Computed values

At the HSE06 level, PdAg2O (space group Cmcm) shows a N(E) within ~0.2 eV of E_F of 0.152 states/eV per atom.

At the PBEsol level, Ag2CoNiAl4 (space group P4mm) (constrained to the Ru2CoNiAl4 lattice) shows a N(E) within ~0.2 eV of E_F of 0.322 states/eV per atom, a DOS spin polarization near E_F of -12.82 %, a Voigt–Reuss–Hill shear modulus of 74.00 GPa, a modulus of elasticity (Hill average) of 199.2 GPa, a single-crystal elastic constant C11 of 247.9 GPa and a single-crystal elastic constant C12 of 193.3 GPa.

According to r²SCAN, Ge3Si3C4 (space group R3m) (2 GPa) has a N(E) within ~0.2 eV of E_F of 0.197 states/eV per atom.

At the r²SCAN-L level, FePt4Pd3 (space group I4/mmm) shows a N(E) within ~0.2 eV of E_F of 0.987 states/eV per atom, a DOS spin polarization near E_F of -20.98 % and a maximum atom-resolved spin moment of 3.336 Bohr magnetons.

According to MS0, Mg2HfPb (space group P4/mmm) (+2.25% [100]/[001] shear strain) has a N(E) within ~0.2 eV of E_F of 0.447 states/eV per atom, a Fermi velocity averaged over the Fermi surface of 6.163 10⁵ m/s, an energy difference ΔE with respect to the unstrained lattice of 1.731 meV atom⁻¹ and a τ of 1.112 GPa.

At the r²SCAN level, TiRu4Ge3 (space group Pmmm) shows a N(E) within ~0.2 eV of E_F of 0.191 states/eV per atom.

According to r²SCAN, Sr2HfTiSe6 (space group P4mm) has a N(E) within ~0.2 eV of E_F of 0.141 states/eV per atom.

At the TASK level, Co3FeAl4 (space group P4/mmm) shows a N(E) within ~0.2 eV of E_F of 0.435 states/eV per atom, a DOS spin polarization near E_F of -47.43 % and a maximum atom-resolved spin moment of 1.751 Bohr magnetons.

According to r²SCAN, Nb3W2Mo3 (space group Immm) (-2% biaxial strain in the (001) plane) has a N(E) within ~0.2 eV of E_F of 0.463 states/eV per atom, an energy difference ΔE with respect to the unstrained lattice of 17.90 meV atom⁻¹ and an average in-plane normal stress (+ tensile, − compressive) of -9.029 GPa.

According to LDA, Pt5Ni4Au (space group P4/mmm) has a N(E) within ~0.2 eV of E_F of 1.567 states/eV per atom, a DOS spin polarization near E_F of -12.52 % and a maximum atom-resolved spin moment of 0.415 Bohr magnetons.

At the vdW-DF2 level, NbW4Mo5 (space group P4/mmm) (remark: doubtful) shows a N(E) within ~0.2 eV of E_F of 0.604 states/eV per atom.

According to LAK, Ca2AuCu4As3 (space group P-4m2) has a N(E) within ~0.2 eV of E_F of 0.281 states/eV per atom.

At the PBEsol level, hcp Cu shows a N(E) within ~0.2 eV of E_F of 0.321 states/eV per atom and a Fermi velocity averaged over the Fermi surface of 9.990 10⁵ m/s.

According to vdW-DF2, MnFe2CoNi (space group Fmm2) (+1% [010] uniaxial strain) has a N(E) within ~0.2 eV of E_F of 1.249 states/eV per atom, a DOS spin polarization near E_F of -2.45 % and a maximum atom-resolved spin moment of 2.099 Bohr magnetons.

According to rVV10, FeNbF6 (space group Fm-3m) (4.5 GPa) has a N(E) within ~0.2 eV of E_F of 0.602 states/eV per atom, a DOS spin polarization near E_F of -100 % and a maximum atom-resolved spin moment of 3.459 Bohr magnetons.

At the r²SCAN level, Pd5SnGa (space group P4/mmm) shows a N(E) within ~0.2 eV of E_F of 0.294 states/eV per atom.

According to PBEsol, TaC2 (space group P6/mmm) has a N(E) within ~0.2 eV of E_F of 0.449 states/eV per atom and a Fermi velocity averaged over the Fermi surface of 7.894 10⁵ m/s.

At the r²SCAN level, Hf3Cu (space group Pm-3m) (remark: doubtful) shows a N(E) within ~0.2 eV of E_F of 1.359 states/eV per atom and a Fermi velocity averaged over the Fermi surface of 2.307 10⁵ m/s.

At the r²SCAN+rVV10 level, CoPtNi2Si5 (space group Imm2) shows a N(E) within ~0.2 eV of E_F of 0.368 states/eV per atom.

At the LDA level, ThCr2Si2-type BaRh2As2 (space group I4/mmm) (+2% [001] uniaxial strain) shows a N(E) within ~0.2 eV of E_F of 0.680 states/eV per atom.

According to PBEsol+SOC, Fe3Ni5 (space group P4/mmm) (at 9 GPa) has a N(E) within ~0.2 eV of E_F of 0.784 states/eV per atom, a maximum atom-resolved spin moment of 2.531 Bohr magnetons and a largest orbital moment magnitude on any atom of 0.051 Bohr magnetons.

At the r²SCAN level, Rh7Zn (space group Fm-3m) shows a N(E) within ~0.2 eV of E_F of 0.942 states/eV per atom, a Voigt–Reuss–Hill shear modulus of 138.8 GPa, a modulus of elasticity (Hill average) of 353.3 GPa, a single-crystal elastic constant C11 of 386.4 GPa, a single-crystal elastic constant C12 of 195.5 GPa and a single-crystal elastic constant C44 of 178.3 GPa.

According to r²SCAN, BaHg2BiSb (space group P21/m) has a N(E) within ~0.2 eV of E_F of 0.335 states/eV per atom.

According to PBEsol, In5As2Sb3 (space group R3m) has a N(E) within ~0.2 eV of E_F of 0.047 states/eV per atom.